Calculated properties

With r²SCAN, we obtain for Hf8Ga2SiGe (space group P422) a formation enthalpy of -0.62 eV per atom. With LDA, we obtain for intermetallic Pt2AgGa (space group I4/mmm) (remark: doubtful: it includes the strain energy of another functional's geometry) a formation enthalpy of -0.33 eV per atom. Calculations on intermetallic Ca2PdAl3 (space group R-3m) with LDA yield a formation enthalpy of -0.59 eV per atom. Calculations on Cu3Ag (space group I4/mmm) with PET-MAD-S 1.6 (machine-learned potential) yield a formation enthalpy of 0.09 eV per atom. Calculations on the palladium copper oxide PdCuO2 (space group C2/m) with MACE-MPA-0 (machine-learned potential) yield a formation enthalpy of -0.55 eV per atom. Calculations on intermetallic Au2Ag3In (space group P-6m2) with HSE yield a formation enthalpy of -0.02 eV per atom. Calculations on CuHg2AlSe3S (space group Cm) with GGA-PBEsol yield a formation enthalpy of -0.42 eV per atom. Calculations on Ga2Al2N3Sb (space group Cmm2) with MS-PBEl (remark: doubtful: it includes the strain energy of another functional's geometry) yield a formation enthalpy of -0.14 eV per atom. Calculations on K2Mg2AsP (space group P2_1/m) (superlattice with a 2 + 2 repeat) with GGA-PBEsol yield a formation enthalpy of -0.67 eV per atom. With HSE, we obtain for intermetallic MnPt2Ga (space group Fm-3m) a formation enthalpy of -0.76 eV per atom. Calculations on AgKH2 (space group R3m) with MACE-MPA-0+D3(BJ) (machine-learned potential) yield a formation enthalpy of 0.20 eV per atom. With HSE, we obtain for intermetallic PdZn5 (space group P-62m) a formation enthalpy of -0.30 eV per atom. Calculations on intermetallic Ca2Pd2Cd (space group Immm) with MACE-MPA-0 (machine-learned potential) yield a formation enthalpy of -0.67 eV per atom. With PET-OMAD-S (machine-learned potential), we obtain for Hg2Zn3S2Te3 (space group R3m) a formation enthalpy of -0.33 eV per atom. Calculations on the strontium indium oxide Sr3InO (space group Pm-3m) with LAK yield a formation enthalpy of -1.46 eV per atom. With r2SCAN+rVV10, we obtain for AgAlTe2 (space group Pmn21) (remark: doubtful: it includes the strain energy of another functional's geometry) a formation enthalpy of -0.32 eV per atom.